With ωB97X-D3(BJ), we obtain for gaseous Hf(OMe)4(SMe2)⁺ (doublet, cation of: (dimethyl sulfide)tetramethoxohafnium) a maximum Hirshfeld spin population on a single methoxide ligand of 0.23 and a Hirshfeld spin population on the dimethyl sulfide ligand of 0.75.